DFT results

transition-state theory on optB88-vdW//r²SCAN+rVV10 gives the reaction Hf(NMe2)4 → C8H23HfN4* + H* (by C-H scission; Hf(NMe2)4 = tetrakis(dimethylamido)hafnium) at a full inhibitor layer of (dimethylamino)dimethyl(octyl)silane (bound by SiMe2(nOct)(NMe2) → SiC11H26N* + CH3*; 1.3 per nm²), less one molecule per cell, on bare W(110) (1.48 nm² cell, gas at 10 Pa) (remark: not checked against measurements; with estimated vibrations) a log10 of the net turnover frequency in s⁻¹ at 150 °C, neglecting competing reactions of 2.7, a log10 of the net turnover frequency in s⁻¹ at 250 °C, neglecting competing reactions of 1.0 and a log10 of the net turnover frequency in s⁻¹ at 350 °C, neglecting competing reactions of -0.2. transition-state theory on rev-vdW-DF2//r²SCAN+rVV10 gives the reaction [C2H5O]* + Mo(CO)6 → [C2H5O]Mo(CO)5* + CO at a full inhibitor layer of ethanol (bound by EtOH → C2H5O* + ½ H2; 6.7 per nm²) on pristine TiN(100) (1.78 nm² cell, gas at 10 Pa) (remark: not checked against measurements; from a constrained structure, not a true saddle; its electronic state is in doubt; the final products' energy is unknown; with estimated vibrations) a log10 of the net turnover frequency in s⁻¹ at 150 °C, neglecting competing reactions of -52.3, a log10 of the net turnover frequency in s⁻¹ at 250 °C, neglecting competing reactions of -42.7 and a log10 of the net turnover frequency in s⁻¹ at 350 °C, neglecting competing reactions of -36.1. transition-state theory on optB88-vdW//r²SCAN+rVV10 predicts that the reaction HfCpCl3 → C5H4Cl3Hf* + H* (by C-H scission, on the surface's metal atoms; HfCpCl3 = trichloro(cyclopentadienyl)hafnium) on distorted bare cubic TaN(100) surface (1.54 nm² cell, gas at 10 Pa) (remark: r2SCAN+rVV10 missed its lab check on sticking probabilities; a structure isn't fully relaxed; its electronic state is in doubt; the ideal slab's distortion is peculiar to this cell; with estimated vibrations) has a log10 of the net turnover frequency in s⁻¹ at 150 °C, neglecting competing reactions of 0.3, a log10 of the net turnover frequency in s⁻¹ at 250 °C, neglecting competing reactions of 2.6, a log10 of the net turnover frequency in s⁻¹ at 350 °C, neglecting competing reactions of 3.8 and a log10 of the net turnover frequency in s⁻¹ at 450 °C, neglecting competing reactions of 4.0. transition-state theory on optB88-vdW//r²SCAN+rVV10 gives the reaction Al(iBu)3 → C12H26Al* + H* (by C-H scission; Al(iBu)3 = triisobutylaluminium) at a full inhibitor layer of butanethiol (bound by BuSH → C4H9S* + ½ H2; 5.7 per nm²) on bare Ru(0001) surface (1.57 nm² cell, gas at 10 Pa) (remark: not checked against measurements; from a constrained structure, not a true saddle; the final products' energy is unknown; the inhibitors move aside, over an unknown barrier; with estimated vibrations) a log10 of the net turnover frequency in s⁻¹ at 150 °C, neglecting competing reactions of -36.7, a log10 of the net turnover frequency in s⁻¹ at 250 °C, neglecting competing reactions of -30.2 and a log10 of the net turnover frequency in s⁻¹ at 350 °C, neglecting competing reactions of -25.7. transition-state theory on HSE06-D3(BJ)//r²SCAN+rVV10 gives the reaction [CHO2]* + HfCl4 → Cl* + [CHO2]HfCl3* at a full inhibitor layer of HCOOH (bound by HCOOH + OH* → CHO2* + H2O; 6.7 per nm²) on a-HfO₂ with a surface OH coverage of 6.7 per nm² (1.19 nm² cell, gas at 10 Pa) (remark: not checked against measurements; from a constrained structure, not a true saddle; in the adsorbed product the ligand only bridges to the surface; no saddle was found; one patch of a glass that a learned potential made; the product can fall back, so it assumes a further step that takes 1 s; with estimated vibrations) a log10 of the net turnover frequency in s⁻¹ at 150 °C, neglecting competing reactions of -1.1, a log10 of the net turnover frequency in s⁻¹ at 250 °C, neglecting competing reactions of -3.1 and a log10 of the net turnover frequency in s⁻¹ at 350 °C, neglecting competing reactions of -4.8. transition-state theory on r²SCAN+rVV10 predicts that the reaction O-H* + Ru(PhEt)(Et-chd) → O-Ru(Et-chd)(PhEt·H)* (Ru(PhEt)(Et-chd) = (1-ethyl-1,4-cyclohexadiene)(ethylbenzene)ruthenium) on (101) surface of α-cristobalite SiO₂ with 4.9 single Si-OH groups per nm² (1.63 nm² cell, gas at 10 Pa) (remark: this method missed its lab check on sticking probabilities; a lower path may exist; the product can fall back, so it assumes a further step that takes 1 s; with estimated vibrations) has a log10 of the net turnover frequency in s⁻¹ at 150 °C, neglecting competing reactions of -13.6, a log10 of the net turnover frequency in s⁻¹ at 250 °C, neglecting competing reactions of -14.0, a log10 of the net turnover frequency in s⁻¹ at 350 °C, neglecting competing reactions of -14.2 and a log10 of the net turnover frequency in s⁻¹ at 450 °C, neglecting competing reactions of -14.4. transition-state theory on optB88-vdW//r²SCAN+rVV10 predicts that the reaction Ru(cymene)(chd) → Ru(cymene)* + chd (Ru(cymene)(chd) = (1,3-cyclohexadiene)(p-cymene)ruthenium) on OH-covered wurtzite CoO(0001) (5.7 bridging OH/nm²) as a model for the native oxide on Co (1.40 nm² cell, gas at 10 Pa) (remark: r2SCAN+rVV10 missed its lab check on sticking probabilities; a higher saddle may lie on the way; a lower path may exist; the saddle covers only part of the step; this method nearly closes the oxide's gap; with estimated vibrations) has a log10 of the net turnover frequency in s⁻¹ at 150 °C, neglecting competing reactions of -6.2, a log10 of the net turnover frequency in s⁻¹ at 250 °C, neglecting competing reactions of -5.0, a log10 of the net turnover frequency in s⁻¹ at 350 °C, neglecting competing reactions of -4.3 and a log10 of the net turnover frequency in s⁻¹ at 450 °C, neglecting competing reactions of -3.8. transition-state theory on optB88-vdW//r²SCAN+rVV10 predicts that the reaction Ru(acac)2(CO)2 → RuC12H14O6* (in which its C bonds to the surface's O; Ru(acac)2(CO)2 = bis(acetylacetonato)dicarbonylruthenium) on hydroxylated monoclinic ZrO2(-111), with 4.5 bridging OH per nm² (1.33 nm² cell, gas at 10 Pa) (remark: r2SCAN+rVV10 missed its lab check on sticking probabilities; crowded by its periodic images; includes a rearrangement of the surface; the adsorbed molecule has a nearly broken bond; the saddle may be that of another motion; with estimated vibrations) has a log10 of the net turnover frequency in s⁻¹ at 150 °C, neglecting competing reactions of -19.9, a log10 of the net turnover frequency in s⁻¹ at 250 °C, neglecting competing reactions of -13.4, a log10 of the net turnover frequency in s⁻¹ at 350 °C, neglecting competing reactions of -10.2 and a log10 of the net turnover frequency in s⁻¹ at 450 °C, neglecting competing reactions of -9.2.